- zinc-blende indium phosphide (space group No. 216), Sc–vacancy defect pair (Sc_In–V_In), in the lowest-lying minimum on its diffusion path: HSE06 (remark: a rival form or path lies close; the same calculation in r2SCAN missed its lab check) relaxation volume (charge -3, Fermi level at the valence band top) -17.0 Å³, relaxation volume (charge -3, Fermi level at the conduction band bottom) -59.5 Å³
- interstitial-type O defect near the boundary of non-crystalline Al2O3 on non-crystalline SiO2, within amorphous Al2O3, 2.0 Å off interface 1, attached to 3 Al in charge state q = +2, to 4 Al in charge state q = -2: HSE06 (remark: one site in one model; the defect moves or rebonds away from this site) net spin moment (charge state +2) 0.00 μB, length of the O atom's shortest bond, to Al (charge state +2) 1.770 Å, intrinsic atomic orbital (IAO) charge of the O atom (charge state +2) -0.89 e
- O-site Cl in amorphous Ga-Zn mixed oxide ([Ga]:[Zn] = 1:2), EF at the CBM, chemical potentials referenced to ½Cl2 and ½O2: HISS (remark: a learned potential made the glass; not checked against measurements) standard deviation over sites of the formation energy (charge +1) 0.45 eV
- amorphous 1:1:4 indium-gallium-zinc oxide, O atom (bonded to 1 Ga and 3 Zn; 3.59 Å from the defect) at an O vacancy (charge 0; the missing O was bonded to 3 Zn; nearest metals Zn at 1.6 Å, Zn at 1.7 Å, Zn at 2.1 Å, Zn at 3.0 Å and Zn at 3.0 Å): r2SCAN (remark: not checked against measurements; a learned potential made the glass; with the core hole its sign may differ) initial-state O 1s binding-energy shift (relative to its element's mean in the defect-free film) 0.57 eV, initial-state O 1s binding-energy shift (relative to the same atom without the defect) 0.14 eV